DD-r2SCAN gives $\mathrm{F_{i}}$-$\mathrm{V_{Si}}$ in 4H-silicon carbide (hexagonal Si site, spin moment 1 μB in charge state 0 and 2 μB in charge state -1) (remark: the spin is unsure; may be a broken-symmetry spin state) a total mass-weighted distortion ΔQ (0/-1) of 1.31 amu^½ Å and a ΔR$_{max}$ between charge states 0 and -1 of 0.23 Å.

LC-ωPBE-D3(BJ)/SMD//B3LYP-D4 predicts that the breaking of the Si-O bond in a cluster model of SiO$_{2}$, Si(OH)$_{3}$-OSi(OSiH$_{3}$)$_{3}$, on reaction with OH⁻ in the aqueous phase (3 extra explicit H2O, [etchant] = 1 M, associative pathway) (remark: this method missed its lab check) has a ΔG$_{RC}$ relative to isolated reactants (T = 25 °C) of -11.1 kJ/mol, a G(TS1) − G(separated reactants) for Si–O bond formation with H transfer at 25 °C of 43.4 kJ/mol, a Gibbs free energy of the intermediate (adduct) relative to the separated reactants at 25 °C of 9.5 kJ/mol, a Gibbs free energy of TS2 (Si–O bond cleavage) relative to the separated reactants at 25 °C of 28.3 kJ/mol and a ΔG of the product complex vs. separated reactants (25 °C) of -7.8 kJ/mol.

r2SCAN-D4/SMD//B3LYP-D4 predicts that OH⁻-induced Si-O bond cleavage of the Si(C$_{6}$H$_{5}$)(OH)$_{2}$-OSiH$_{3}$ cluster (low-k film or silane monolayer model) in aqueous solution (3 extra explicit H2O, [etchant] = 1 M, associative pathway) (remark: this method missed its lab check) has a ΔG‡(25 °C, largest rise from reactants or any earlier minimum) of 47.5 kJ/mol and a log10 of the Eyring rate constant per bond (s⁻¹) at 25 °C and 1 M etchant of 4.5.

HSE06 on r2SCAN geometries predicts that a Ga atom (bonded to 4 O; to 5 O without the defect; 3.93 Å from the defect) at an O vacancy holding one H (charge -1; as H on metal; the missing O was bonded to 2 In, 1 Ga and 1 Zn; nearest metals In at 1.7 Å, Zn at 2.2 Å, Ga at 2.3 Å, In at 3.1 Å and Ga at 3.4 Å) in amorphous mixed oxide of indium, gallium and zinc in the atomic proportions 2:3:1 (remark: such values missed their lab check; a learned potential made the glass; it may ionize in a larger cell; metals trap two of the electrons, and in HSE06 such forms are almost never as stable as charge +1; the sign means little, as η is near 1) has a ⁷¹Ga QCC (C_Q) of 12.0 MHz.

r2SCAN+rVV10 with HSE06 band edges predicts that the point defect $\mathrm{Cu_{Al}}$ in tetragonal ordered Ga$_{0.5}$Al$_{0.5}$Sb (P-4m2) (chemically ordered alloy, growth conditions giving the lowest formation energy, Δμ(Cu) = -0.11 eV, Δμ(Al) = -0.48 eV with respect to elemental Cu and Al) (remark: not checked against measurements) has a ΔE$_{f}$(q = -1) with the Fermi energy at the VBM of 1.86 eV, a ΔE$_{f}$(q = -2) with the Fermi energy at the VBM of 2.26 eV and a defect formation energy at mid-gap of 1.17 eV.

LAK ΔSCF on r2SCAN geometries gives an In atom (neighbours O at 2.11, 2.13, 2.17 and 2.23 Å; H at 1.79 Å; nearest metal Zn at 3.02 Å; 1.79 Å from the defect) at an O vacancy with one H 2.3 Å away (charge -1; as H on metal; the missing O was bonded to 3 In and 1 Ga; the metals nearest to the vacant site are In at 1.9 Å, In at 1.9 Å, Ga at 2.1 Å, In at 2.6 Å and Ga at 3.6 Å) in amorphous form of InGaZnO$_{4}$ (remark: not checked against measurements; a learned potential made the glass; it may ionize in a larger cell; metals trap two of the electrons, and in HSE06 such forms are almost never as stable as charge +1; without the cell's charged background, about 0.2 eV higher per unit of positive charge) an In 3d core-level shift (CLS) from the mean In binding energy in the pristine film of 0.23 eV.

r²SCAN gives an O atom (bonded to 2 In and 1 Ga; 2.91 Å from the defect) at an O vacancy with one H 2.2 Å away (charge -1; as H on metal; the missing O was bonded to 2 In and 2 Ga; the metals nearest to the vacant site are In at 1.5 Å, Zn at 1.7 Å, In at 2.3 Å, Ga at 2.8 Å and Ga at 3.7 Å) in amorphous mixed oxide of indium, gallium and zinc in the atomic proportions 4:2:3 (remark: such values missed their lab check; a learned potential made the glass; metals trap two of the electrons, and in HSE06 such forms are almost never as stable as charge +1) a ¹⁷O quadrupole coupling C_Q (eQV_zz/h) of 4.76 MHz and a quadrupole asymmetry parameter η of 0.32.

binary-encounter-Bethe (BEB) theory on G0W0 levels//ωB97X-D3(BJ) gives gaseous SiCl2(OH) (name: dichloro(hydroxo)silicon) (remark: this method missed its lab check) a maximum total EI cross section of 11.5 Å².

r2SCAN on HSE06 geometries predicts that Ir on Al's site in alpha-Al2O3 (R-3c) (charge -1, spin 1/2, about C1 symmetry, nucleus: O with 4 Al at 1.85 to 2.01 Å, 4.75 Å from the atom with the most spin) (remark: in a test radical the isotropic part was over 25% off the all-electron value) has a ¹⁷O A$_{iso}$ of -6.98 MHz and an anisotropic ¹⁷O hyperfine coupling constant b (A∥ = a + 2b) of -1.14 MHz.

PBEsol predicts that polar orthorhombic (Pca21) Hf$_{0.25}$Zr$_{0.75}$O$_{2}$ with Si on 6.25% of the cation sites (zero stress, single Zr$_{23}$Hf$_{7}$Si$_{2}$O$_{64}$ SQS, homogeneous polarization switching via the tetragonal phase) (remark: the same calculation in r2SCAN+rVV10 missed its lab check; a more distorted form of the stress-free polar phase is lower; real films switch at far lower fields) has an intrinsic switching field from the maximum slope of the energy path, forward of 10.7 MV/cm and an intrinsic E$_{c}$ from the steepest slope of the path (backward) of 8.8 MV/cm.

ωB97M-V//ωB97X-D3(BJ) predicts that the gas-phase reaction SiH(CH$_{3}$)$_{3}$ + CH$_{3}$SH → SiH(CH$_{3}$)$_{2}$(SCH$_{3}$) + CH$_{4}$ (remark: this method missed its lab check on activation energies) has an activation enthalpy at 298 K relative to the separated reactants on the singlet surface of 216.8 kJ/mol.

HSE06 predicts that N on As's site in InAl3As4 (P-43m) (an ordered alloy) has a r$_{min}$(N–Al), charge state q = 0 of 1.98 Å, a magnitude of the N displacement from its lattice site for defect charge 0 of 0.06 Å, a r$_{min}$(N–Al), charge state q = -2 of 1.86 Å and a magnitude of the N displacement from its lattice site for defect charge -2 of 0.58 Å.

r2SCAN+rVV10 predicts that the etch step (*N)2(*NH)Si(SH) + HF(g) + H2O(g) → (*N)2SiF(SH) + *NH2 + H2O(g) (HF breaking the Si-N back bond (to *NH), with H2O as the proton's relay) on β-Si3N4(0001) with 6.0 NH2 and 6.0 NH per nm² (1.50 nm² cell) (remark: this method missed its lab check on barriers; a higher saddle may lie on the way; a proton is already shared or passed in the adsorbed state; the path runs on past a lower adduct) has an activation energy from the adsorbed state of 2.17 eV and an overall activation energy (maximum energy rise from any state to any later state, desorption included) of 2.70 eV.

TASK gives a Si vacancy near the interface of SiO2 on 4H-SiC(1-100) (1.0 Å into the 4H-SiC from interface 1, at a site bonded to 3 C + 1 O) (remark: one site in one model; includes a wider rearrangement of the stack; its rebonding leaves an atom further out short of a bond; not converged with the cell's size; the same calculation in HSE06 missed its lab check) an effective correlation energy U_eff at charge state -3 of -0.31 eV.

r²SCAN predicts that a (111)-oriented surface of cubic tantalum nitride (Fm-3m) (17.8 Å slab cleaved between layers 1.27 Å apart to expose Ta and N on opposite faces, positions optimized in the 1×1 cell, tantalum lying 0.84 Å below the highest atom of the nitrogen face) (remark: in r2SCAN the structure is unstable, or nearly so, even before it's strained; may depend on the slab's thickness; the slab may have begun to change phase, so it may depend on the thickness; the clean faces are a reconstruction, which may need heat to form; the slab has begun to turn into another phase) has a vertical shift from the bulk lattice site (positive towards the vacuum) of 0.47 Å, an in-plane displacement from the bulk position of 1.78 Å, a Bader charge of 2.31 e and a minimum Ta-N distance of 1.981 Å.

DD-r2SCAN gives Ga on Si's site next to interstitial H in alpha-quartz SiO2 (P3221) (in its lowest form at each charge) (remark: not checked against measurements) a P$_{min}$ (q = 0), lowest principal value of the elastic dipole tensor P$_{ij}$ (P > 0 for expansion) of 0.8 eV, an intermediate eigenvalue of the elastic dipole tensor in charge state 0 (positive for lattice expansion) of 1.4 eV and a highest principal component of the elastic dipole tensor, P$_{max}$ (charge state 0, positive for expansion of the host) of 5.0 eV.

HISS gives a Si dangling bond (backed by three C) with added NH2 near the interface of Al2O3 on 4H-SiC(0001) (0.9 Å deep in 4H-SiC, interface 1, Si-face (0001) 4H-SiC/Al$_{2}$O$_{3}$) (remark: one site in one model; the site was built around H, so may be tight; a lower structure may be missing; the passivant also bonds to other atoms; its depth differs with its charge; not checked against measurements) a passivation reaction energy (negative if exothermic) exchanging atoms with N2 molecules and H2 molecules (Fermi level at mid-gap of 4H-SiC) of -2.39 eV and a passivation energy ΔE$_{pass}$ with NH$_{3}$ as precursor and 1/2 H$_{2}$ as by-product (negative = exothermic), E$_{F}$ at midgap of 4H-SiC of -1.17 eV.

ωB97M-V//ωB97X-D3(BJ) predicts that the gas-phase protolysis MoCl4 + CH3SH → Mo(CH3S)Cl3 + HCl (remark: this method missed its lab check on transition metals' reaction enthalpies) has a H(products) − H(reactants) at 298 K of 13.6 kJ/mol, a ΔG$_{rxn}$ (100 °C, 1 bar) of 13.8 kJ/mol, a ΔG$_{rxn}$ (200 °C, 1 bar) of 14.5 kJ/mol, a ΔG$_{rxn}$ (300 °C, 1 bar) of 15.1 kJ/mol and a ΔG$_{rxn}$ (400 °C, 1 bar) of 15.7 kJ/mol.

harmonic transition-state theory on r2SCAN+rVV10//rev-vdW-DF2 predicts that the reaction Pt(CH3)3(Cp)* → Pt(CH2)(CH3)2(Cp)* + H* on Si-terminated PtSi(011) (axes b < a < c) precovered with 5.7 Cl per nm² (1.58 nm² cell) (remark: the same calculation in rev-vdW-DF2 missed its lab check on clean surfaces' barriers; the surface itself rearranges; the layer rearranges into a higher form than its reference, and a lower one may exist; may be too fast, as any rise to the separated fragments isn't counted) has a log10 k$_{f}$(200 °C) in s⁻¹ of -18.2, a log10 k$_{f}$(300 °C) in s⁻¹ of -13.1, a log10 k$_{f}$(400 °C) in s⁻¹ of -9.5 and a log10(reaction probability per collision from the gas) at 300 °C, site blocking by the layer ignored of -27.0.

r2SCAN on r2SCAN+rVV10 geometries gives the reaction Hf-O + HBr → Hf-Br + H-O of one molecule with one Hf-O bond in amorphous HfSiO$_{4}$ network (single site chosen for low TS energy, bond length: 1.99 Å, attacked Hf coordination: 5 O, leaving O coordination: 1 Si + 1 Hf, bond angle at that O: 109°) (remark: barely checked against measurements; a learned potential made the glass; probably about 0.2 eV too low, to judge by coupled cluster on molecules; the search is unsure in glasses with a metal; the attacked bond doesn't fully break) a ΔE‡ (relative to the separated gas molecule and glass) of 0.16 eV and a barrier to reaction from the molecule's energetically most favourable state beside the bond of 0.29 eV.

PBEsol on HSE06 geometries predicts that $\mathrm{Zn_{Ga}}$-$\mathrm{F_{N}}$ in wurtzite gallium nitride (q = 0, S = 1/2, approximately C1 symmetry) (remark: this charge is never the stable one) has a spin population summed over all F atoms of 0.12 electrons, a spin population summed over all Ga atoms of 0.47 electrons, a spin population summed over all N atoms of 0.39 electrons and a spin population summed over all Zn atoms of 0.03 electrons.

r2SCAN ΔSCF on r2SCAN+rVV10 geometries predicts that a C atom (bonded to 3 H and N; one of 8 alike) of intact adsorbed Ti(NMe2)4 on bare Al(111) (coverage 0.91 per nm²) (remark: not checked against measurements; partly dissociated, with a bond stretched by over 18%) has a core-level C 1s binding-energy shift (relative to C bonded to 3 H and N in gaseous Ti(NMe2)4, a mean over 8 such atoms, after adding the adsorbate-free surface's work function) of -0.96 eV, an initial-state part of the C 1s shift (relative to C bonded to 3 H and N in gaseous Ti(NMe2)4, a mean over 8 such atoms, after adding the adsorbate-free surface's work function) of 1.02 eV and a final-state (screening) part of the C 1s shift (relative to C bonded to 3 H and N in gaseous Ti(NMe2)4, a mean over 8 such atoms, after adding the adsorbate-free surface's work function) of -1.98 eV.

r2SCAN-D4//ωB97X-D3(BJ) gives the gas-phase dissociative electron attachment e⁻ + YCl2(OtBu) → YCl(OtBu)⁻ + Cl (remark: not checked against measurements) a thermochemical threshold at 0 K of 4.38 eV.

r²SCAN gives $\mathrm{V_{O}}$-$\mathrm{Cl_{O}}$ in monoclinic zirconia (charge state -1, at the O site coordinated by 3 Zr at 2.05–2.16 Å) (remark: such values missed their lab check, which had only other elements) an initial-state Zr 3d core-level shift ΔE$_{B}$ with respect to the perfect crystal for the atom at 1.9 Å from the defect centre of -1.53 eV, an initial-state Zr 3d core-level shift ΔE$_{B}$ with respect to the perfect crystal for the atom at 2.6 Å from the defect centre of -0.31 eV, an initial-state Zr 3d core-level shift ΔE$_{B}$ with respect to the perfect crystal for the atom at 2.9 Å from the defect centre of -0.67 eV, an initial-state Zr 3d core-level shift ΔE$_{B}$ with respect to the perfect crystal for the atom at 3.0 Å from the defect centre of 0.11 eV, an initial-state Zr 3d core-level shift ΔE$_{B}$ with respect to the perfect crystal for the atom at 3.6 Å from the defect centre of -0.01 eV and a Zr 3d binding energy shift from the defect-free crystal in the initial-state approximation, for one atom 4.3 Å from the defect centre (lower value of 2 site types at this distance) of -1.00 eV.

PBEsol on r2SCAN geometries gives an extra Cr atom in amorphous Si3N4 (charge +2, Fermi level at mid-gap, mean over cells' lowest sites) (remark: not checked against measurements; a learned potential made the glass; the guest binds to a flaw of the glass in some cells; the glass settled further in some cells) a heat of solution relative to bulk Cr of 1.62 eV and a solution energy relative to a free chromium atom of -3.13 eV.

ωB97M-V/SMD//B3LYP-D4 with no outer waters predicts that aqueous [Te(HO2)2(OH)2(H2O)] (distorted square pyramidal, singlet, ligand bound by 2 O, protonated at O ×2; ligand, in any protonation state: peroxide) has a HOMO energy level (E$_{HOMO}$) of -9.467 eV, a lowest unoccupied MO energy (orbital may be spatially diffuse) of 0.415 eV, a continuum solvation energy of -130.8 kJ/mol and an electric dipole moment (μ) of 6.91 D.

ωB97X-D3(BJ) gives the transition state of the gas-phase ligand exchange Sn(N(CH3)2)4 + Si2H6 → SnH(N(CH3)2)3 + CH3N(CH3)SiH2SiH3 (singlet path) a Si-N distance (forming bond) of 1.96 Å and a Mayer bond order (MBO) of the Si–N bond being formed of 0.65.

PBEsol + defect scattering theory gives P on Si's site near Si on Nb's site in hexagonal niobium disilicide (P6$_{2}$22) (remark: not checked against measurements; less reliable, as a host atom has left its site; another form has nearly the same energy) a Tr(Δρ$_{0}$)/(3c) (c → 0) of 63.5 μΩ cm per at.%.

rev-vdW-DF2 predicts that W(CH3)6 adsorbed on Si-terminated tetragonal WSi2(112) precovered with 14.5 Si per nm² (1.24 nm² cell) (remark: an adsorbed state may be short-lived; the search may have missed a lower arrangement of the layer) has a sum of net atomic Bader charges over the adsorbate of -0.33 e, an adsorption-induced work function change of 0.15 eV and a largest harmonic frequency of the adsorbed species of 3039 1/cm.

LAK on r2SCAN geometries predicts that ZnO (P63mc) with Ta on 6.25% of the Zn sites (2.6×10²¹ cm⁻³) (periodic array of neutral dopants, at the undoped r2SCAN lattice, site symmetry 1, no spin-orbit coupling) (remark: not checked against measurements; the host is distorted throughout the cell; another form is close in energy, and other methods may prefer it; its carriers are neither clearly free nor bound) has a conduction band velocity normalized to the undoped band's at the level one electron per dopant would reach (corrected for the dopant array's band folding) of 0.80, a fraction of spectral weight remaining in the unfolded conduction band at the one-electron-per-dopant filling level of 52 %, a Ta character of the conduction band at the Fermi level corresponding to one electron per dopant of 18 % and a host CB weight on the substitution site before doping (at E$_{F}$ for one electron per dopant) of 2.7 %.

harmonic transition-state theory on optB88-vdW//rev-vdW-DF2 gives the reaction Cu(Me-amd)* → Cu(CH3NC(CH3)NCH2)* + H* on Al-terminated θ-CuAl2(001) precovered with 2.7 CH3CH(CH2)CH3 per nm² (1.46 nm² cell, Me-amd: N,N'-dimethylacetamidinate) (remark: the same calculation in rev-vdW-DF2 missed its lab check on clean surfaces' barriers; the surface itself rearranges; the layer rearranges into a higher form than its reference, and a lower one may exist; the search may have missed a lower arrangement of the layer; may be too fast, as any rise to the separated fragments isn't counted) a log10 k$_{f}$(200 °C) in s⁻¹ of 4.3, a log10 k$_{f}$(300 °C) in s⁻¹ of 5.7, a log10 k$_{f}$(400 °C) in s⁻¹ of 6.6 and a log10(reaction probability per collision from the gas) at 300 °C, site blocking by the layer ignored of 0.0.

LAK on r2SCAN geometries predicts that an O atom (bonded to 4 Zn; 2.57 Å from the defect) at an O vacancy (charge 0; the missing O was bonded to 2 In and 2 Zn; nearest metals In at 1.7 Å, Zn at 1.9 Å, Zn at 2.1 Å, In at 2.9 Å and Zn at 3.2 Å) in amorphous In-Zn oxide (In:Zn = 1:5) (remark: such values missed their lab check; a learned potential made the glass; it may ionize in a larger cell) has a ¹⁷O quadrupole coupling C_Q (eQV_zz/h) of 1.87 MHz.